First-principles data

## Ni4Mn3Fe (I4/mmm)
mBEEF results
remark: doubtful: it includes the strain energy of another functional's geometry
ΔE<sub>mix</sub> vs. P4/mmm NiFe and P4/mmm NiMn: 56.30 meV per atom